DFT results

Formula & Case & Functional & Remark & Result \\
\hline
amorphous Al2O3 with 7.2 OH per nm² & reaction O-[C4H12NSi]* + AlMe3 → O-AlMe2* + [C4H12NSi]Me (AlMe3 = trimethylaluminium) at a full inhibitor layer of bis(dimethylamino)dimethylsilane (bound by SiMe2(NMe2)2 + H* → SiC4H12N* + C2H7N; 1.8 per nm²), less one molecule per cell,, 1.11 nm² cell & ωB97M-V//r²SCAN+rVV10 & not checked against measurements; from a constrained structure, not a true saddle; one patch of a glass that a learned potential made; other bonds change too; the slab has a lower form & transition-state level, with the zero of energy at the separated reactants -0.41 eV; energy barrier with respect to the adsorbed state 1.36 eV \\
amorphous SiO2 with 4.1×10¹⁴ OH/cm² & reaction [C5H9O2]* + Ru(EtCp)2 → EtCp* + [C5H9O2]Ru(EtCp) (Ru(EtCp)2 = bis(ethylcyclopentadienyl)ruthenium) at a full inhibitor layer of pivalic acid (bound by tBuCOOH + OH* → C5H9O2* + H2O; 2.8 per nm²), less one molecule per cell,, slab cell with a surface area of 1.45 nm² & rev-vdW-DF2//r²SCAN+rVV10 & not checked against measurements; from a constrained structure, not a true saddle; one patch of a glass that a learned potential made; the slab has a lower form & transition-state level, with the zero of energy at the separated reactants 4.22 eV; energy barrier with respect to the adsorbed state 5.12 eV \\
pristine Ru(0001) & reaction Hf(NEtMe)4 → C12H31HfN4* + H* (by C-H scission; Hf(NEtMe)4 = tetrakis(ethylmethylamido)hafnium) at a full inhibitor layer of 3-hexyne (bound by hexyne → C6H9* + ½ H2; 3.2 per nm²), less one molecule per cell,, slab cell with a surface area of 1.57 nm² & r²SCAN+rVV10 & not checked against measurements; an unconfirmed saddle & transition-state level, with the zero of energy at the separated reactants 0.23 eV; energy barrier with respect to the adsorbed state 0.99 eV; ΔE_TS = E_TS(with inhibitor) − E_TS(without inhibitor), best site on each surface 3.69 eV \\
pristine W(110) & reaction [CH2O]* + Mo(PhEt)2 → [CH2O]Mo(PhEt)* + PhEt (Mo(PhEt)2 = bis(ethylbenzene)molybdenum) at a full inhibitor layer of trimethoxy(propyl)silane (bound by Si(nPr)(OMe)3 → SiC5H13O2* + CH2O* + ½ H2; 2.0 per nm²), slab cell with a surface area of 1.48 nm² & rev-vdW-DF2//r²SCAN+rVV10 & not checked against measurements; from a constrained structure, not a true saddle; the true top may be higher & transition-state level, with the zero of energy at the separated reactants 1.66 eV; energy barrier with respect to the adsorbed state 2.43 eV \\
β-Si3N4(0001) slab carrying 6.0 OH and 6.0 NH surface groups per nm² & reaction O-H* + HfCl4 → O-HfCl3* + HCl at a full inhibitor layer of (dimethylamino)trimethylsilane (bound by SiMe3(NMe2) + H* → SiC3H9* + C2H7N; 2.0 per nm²), less one molecule per cell,, slab cell with a surface area of 1.50 nm² & ωB97M-V//r²SCAN+rVV10 & not checked against measurements; from a constrained structure, not a true saddle; the slab has a lower form & transition-state level, with the zero of energy at the separated reactants -0.37 eV; energy barrier with respect to the adsorbed state 1.56 eV; ΔE_TS = E_TS(with inhibitor) − E_TS(without inhibitor), best site on each surface -0.35 eV \\